Computed values

DFT-r2SCAN predicts that a Zn atom (bonded to 5 O; 3.73 Å from the defect) at an O vacancy (charge 0; the missing O was bonded to 1 In and 2 Ga; nearest metals Ga at 1.7 Å, In at 2.0 Å, Ga at 2.1 Å, Ga at 3.0 Å and Zn at 3.3 Å) in amorphous InGaZnO4 (cooled at 270 K/ps) (remark: such values missed their lab check; a learned potential made the glass) has a quadrupole coupling C_Q of ⁶⁷Zn of 26.3 MHz and a field-gradient asymmetry η of 0.71.
r²SCAN with semicore states gives a Zn atom (bonded to 4 O at 1.87 to 2.05 Å) in a-InZnO (In:Zn = 1:3) (melt-quench model no. 3, without defects) (remark: such values missed their lab check; a learned potential made the glass) a quadrupole coupling C_Q of ⁶⁷Zn of -27.9 MHz.
HSE06 on r²SCAN geometries predicts that a Zn atom (bonded to 4 O at 1.96 to 2.03 Å) in a-InGaZnO (In:Ga:Zn = 1:3:2) (melt-quench model no. 4, without defects) (remark: such values missed their lab check; a learned potential made the glass) has a quadrupole coupling C_Q of ⁶⁷Zn of 18.1 MHz.
HSE06 on r²SCAN geometries gives a Zn atom (bonded to 4 O; 3.73 Å from the defect) (the higher in coupling of 2 such) at an O vacancy holding one H (charge +1; as H on metal; the missing O was bonded to 4 Zn; nearest metals Zn at 2.0 Å, Zn at 2.0 Å, Zn at 2.0 Å, Zn at 3.0 Å and Zn at 3.4 Å) in amorphous In-Ga-Zn oxide (In:Ga:Zn = 1:1:4) (remark: such values missed their lab check; a learned potential made the glass) a quadrupole coupling C_Q of ⁶⁷Zn of 17.3 MHz.